DFT results

r2SCAN+rVV10 gives a gain peak (mostly the rock of CH3 bonded to N; the lower in wavenumber of 2 such) in the infrared difference spectrum (after less before, reacting groups only, field normal to the surface, 20 cm-1 line width) of the step SiMe3(NMe2) → SiMe3* + NMe2* on bare Si(100), with buckled dimers (p(2×2)) (1.2 nm² cell) (remark: not checked against measurements; this method's intensities are noisy on Si and Ge, and weak ones by twofold or more; the product may have lower forms) an integrated absorption intensity A gained per cell, as for one IR line of equal height of 1.9 km/mol.